First-principles data

HSE06 predicts that a fluorine-for-oxygen substitution adjacent to an oxygen vacancy defect in hafnium oxide (HfO₂) (No. 29) (global-minimum configuration found for each charge state) (remark: not checked against measurements) has a V_rel (q = 0) of -0.7 Å³.
DD-r2SCAN predicts that a fluorine-for-carbon substitution adjacent to a carbon vacancy defect in 4H-SiC (global-minimum configuration found for each charge state) (remark: not checked against measurements) has a V_rel (q = 0) of 4.2 Å³, a rate of change of formation energy with (001) in-plane biaxial tensile strain at charge 0 of -76 meV/%, a strain derivative of the defect formation energy for uniaxial stress along [100] (tensile strain positive), charge state 0, minimum over defect orientations of -132 meV/% and a strain derivative of the defect formation energy for uniaxial stress along [100] (tensile strain positive), charge state 0, maximum over defect orientations of 40 meV/%.
r2SCAN (VASP) predicts that substitutional In on the Si site at the (111) extrinsic stacking fault in Si (No. 227) (defect charge 0, associated charge carrier included, high-doping limit) has a relaxation volume far from the fault of 11.4 Å³.
DD-r2SCAN predicts that a zinc-for-silicon substitution in beta-Si₃N₄ (global-minimum configuration found for each charge state) (remark: not checked against measurements) has a V_rel (q = -2, EF = VBM) of 9.2 Å³, a relaxation volume in charge state -2 with the Fermi level at the conduction band minimum of 4.7 Å³, a biaxial strain coefficient of the formation energy ((001) plane, tensile strain positive) in charge state -2, Fermi energy at the valence-band maximum of -212 meV/%, a strain sensitivity of the defect formation energy under [100] uniaxial tensile stress, signed minimum over orientations (q = -2, Fermi level at VBM) of -90 meV/% and a strain coefficient of the formation energy (tension positive) for uniaxial loading along [100] with free lateral relaxation, most positive over orientations, charge -2, Fermi level at EV of -22 meV/%.
DD-r2SCAN predicts that Ni on Al's site in wurtzite AlN (P63mc) (in its lowest form at each charge) (remark: not checked against measurements) has a V_rel (q = 0) of 1.3 Å³, a rate of change of formation energy with (001) in-plane biaxial tensile strain at charge 0 of -23 meV/% and a dE_f/dε (uniaxial stress ∥ [100], tensile ε > 0, q = 0) of -8 meV/%.
HSE06 gives an interstitial tin atom in α-GaN (minimum-energy geometry along the jump path) (remark: a rival form or path lies close; not checked against measurements) a V_rel (q = +2, EF = VBM) of 26.5 Å³ and a relaxation volume in charge state +2 with the Fermi level at the conduction band minimum of 38.7 Å³.
HSE06 gives an interstitial magnesium atom in sapphire (Al₂O₃) (minimum-energy geometry along the jump path) (remark: not checked against measurements) a V_rel (q = +2, EF = VBM) of 11.2 Å³ and a relaxation volume in charge state +2 with the Fermi level at the conduction band minimum of 27.6 Å³.